Simulation summary

At the r2SCAN+rVV10 with HSE06 band edges level, a Be_W center in 2H-tungsten disulphide (P63/mmc, #194) (growth conditions chosen to minimise the dopant's formation energy, chemical potentials of -2.47 eV (Be) and -2.74 eV (W) referenced to the elements) (remark: the defect may not keep this charge in a larger cell; not checked against measurements) shows a formation energy in the +2 charge state with the Fermi level at the valence band maximum of 4.99 eV and a formation energy in the +1 charge state with the Fermi level at the valence band maximum of 4.58 eV.
At the r2SCAN with HSE06 band edges level, a B_Mg center in sellaite (magnesium difluoride) (growth conditions chosen to minimise the dopant's formation energy, chemical potentials of 0 eV (B) and -3.29 eV (Mg) referenced to the elements) (remark: not checked against measurements) shows a formation energy in the +1 charge state with the Fermi level at the valence band maximum of -2.74 eV, a formation energy in the 0 charge state with the Fermi level at the valence band maximum of 4.55 eV, a formation energy in the -1 charge state with the Fermi level at the valence band maximum of 12.73 eV and a ΔHf (EF = E_VBM + Eg/2) of 1.99 eV.
According to r2SCAN with HSE06 band edges, an Y_W center in tungstic oxide (WO3) (P21/c, #14) (growth conditions chosen to minimise the dopant's formation energy, chemical potentials of -8.69 eV (Y) and -5.96 eV (W) referenced to the elements) (remark: not checked against measurements) has a formation energy in the -3 charge state with the Fermi level at the valence band maximum of 9.53 eV and a ΔHf (EF = E_VBM + Eg/2) of 4.87 eV.
According to r2SCAN+rVV10 with HSE06 band edges + a hydrogenic model with r2SCAN's band mass, an Ag_i center in alpha-stannous oxide (P4/nmm, #129) (growth conditions chosen to minimise the dopant's formation energy, Ag chemical potential 0 eV referenced to the element) (remark: an unsure finite-size correction; a lower state may be missing; not checked against measurements) has a formation energy in the 0 charge state with the Fermi level at the valence band maximum of 2.36 eV.